Calculated properties

N (P63/mmc); HSE06+D3; density: 1.075 g/cm³; mean distance to the nearest neighbour: 1.102 Å; shortest distance from N to another atom: 1.102 Å; vs observed: density = 0.987 g/cm³ (hexagonal, 40 K, X-ray)
monoclinic Cd1 Li2 S1 Se2 Si1 Te1 (Cm, #8), (001) biaxial strain, ε = +1.6%; GLLB-SC; calculated band gap: 2.70 eV
tetragonal Mo1 N1 Zr1 (P4/nmm, #129); PET-MAD-S 1.6 (machine-learned potential) (remark: without LO-TO splitting); highest zone-center phonon frequency: 551 cm-1
V2MoO8 (Cmm2), +2% uniaxial strain along [100]; r²SCAN; energy relative to the unstrained cell: 3.601 meV/atom; uniaxial stress, positive in tension: 4.516 GPa
Pd5In (P-6m2), on the lattice of Ag5In; GGA-PBEsol; density of states within about 0.2 eV of the Fermi level: 1.790 states/eV per atom; Drude plasma energy (mean over directions): 3.995 eV; Drude plasma energy (in the basal plane): 4.278 eV; Drude plasma energy (along c): 3.357 eV; resistivity times mean free path, ρλ (mean over directions): 9.497 10⁻¹⁶ Ω m²; resistivity times mean free path, ρλ (in the basal plane): 7.949 10⁻¹⁶ Ω m²
triclinic Ag4 As1 O12 P1 Ta2 (P1, #1); evGW0@PBEsol; calculated band gap: 3.78 eV
triclinic Pt3 S1 Se4 Te1 (P1, #1); r²SCAN+D3(BJ); formation energy: -0.44 eV/atom
orthorhombic Ba3 O7 Ti2 (Fmm2, #42), uniaxially strained by -2.25% along [010], zero transverse strain; GGA-PBEsol; static dielectric constant: 56.6
orthorhombic Cu1 Rh2 Zn3 (Cmmm, #65); GGA-PBEsol; volume: 12.9 Å³/atom
cubic Ca1 Lu2 O4 (Fd3̄m, #227); PET-OMat-S+D3(BJ) (machine-learned potential); longitudinal speed of sound in a polycrystal: 5.021 km/s; transverse speed of sound in a polycrystal: 2.460 km/s; elastic Debye temperature: 335.5 K
TaVWRu (P4mm), -4.5% uniaxial strain along [110]; rev-vdW-DF2; calculated band gap: 0.00 eV
TiCo2Ge (Fm-3m), +2% biaxial strain in the (110) plane, other dimensions held; vdW-DF-cx; net magnetic moment: 0.44 μB/atom; vs observed: unstrained TiCo2Ge (Fm-3m): saturation moment per atom = 0.5 μB (low temperature compared to Tc, SQUID magnetometry)
rhombohedral As7 B3 Ga4 (R3m, #160); AM05; calculated smallest direct gap: 0.254 eV
monoclinic Al1 Si1 (P2₁/m, #11); HSE; calculated band gap: 0.00 eV
tetragonal Cl4 Cu2 Zn1 (P4̄2m, #111); AM05 (remark: without LO-TO splitting); highest zone-center phonon frequency: 279 cm-1
rhombohedral Ga1 Gd1 O3 (R3̄c, #167); r²SCAN (remark: doubtful); hole mass (harmonic mean over directions): 1.779 m_e
orthorhombic Al2 Ga3 In1 P6 (C222, #21); GGA-PBEsol; longitudinal speed of sound in a polycrystal: 6.216 km/s; transverse speed of sound in a polycrystal: 3.518 km/s; elastic Debye temperature: 421.9 K
orthorhombic Br4 Fr1 K3 (Cmmm, #65), at the lattice parameters of FrRb₃Br₄; HSE; mean distance to the nearest neighbour: 3.491 Å; mean distance from the K site to its 6 nearest neighbours: 3.516 Å
monoclinic Br1 Cl3 Fr6 H2 (Cm, #8); PET-MAD-S 1.6+D3(BJ) (machine-learned potential); bulk modulus: 13 GPa
cubic Al1 Nb1 Rh2 (Fm3̄m, #225); PBEsol+DMFT; largest lasting moment of a d shell in the paramagnet: 0.174 μB; largest instantaneous moment of a d shell: 1.693 μB; mass enhancement of the quasiparticles: 1.176
orthorhombic Hf1 Nb5 (Cmmm, #65); GGA-PBEsol; elastic Debye temperature: 232.4 K
rhombohedral Al3 In2 P3 Sb2 (R3m, #160); HSE; volume: 25.8 Å³/atom
CoSn2 (I4/mcm); GGA-PBEsol; formation energy: -0.14 eV/atom
rhombohedral Al4 Cd1 P4 Se1 (R3m, #160); r²SCAN (remark: without LO-TO splitting); highest zone-center phonon frequency: 461 cm-1
orthorhombic Hf1 N2 Ti3 Zr4 (Fmmm, #69); DFT-LDA; density of states within about 0.2 eV of the Fermi level: 0.968 states/eV per atom
Al5P2As3 (I-4m2), at 3 GPa; DFT-LDA; volume: 20.6 Å³/atom
tetragonal Ag1 Ca1 Cu1 Si2 (I4̄m2, #119), at 1.5 GPa; r²SCAN; volume: 17.3 Å³/atom
orthorhombic Al2 As5 Ga2 In1 (Imm2, #44); rSCAN; calculated smallest direct gap: 1.251 eV
tetragonal Ag2 Ge1 Ni1 S4 (I4̄, #82); PBEsol+SOC; net magnetic moment: 0.23 μB/atom
monoclinic Ca1 Cl1 I1 (C2/m, #12), at 2 GPa; HSE06+D3; calculated band gap: 5.16 eV
orthorhombic In1 Na3 P2 (Ibam, #72), (001) biaxial strain, ε = -3%; r²SCAN; energy relative to the unstrained cell: 5.570 meV/atom; mean in-plane stress, positive in tension: -1.180 GPa
HgAsP (R3m); MACE-MPA-0 (machine-learned potential) (remark: doubtful: it relaxed to a cell whose proportions differ from the given one's by over 8%); volume: 28.7 Å³/atom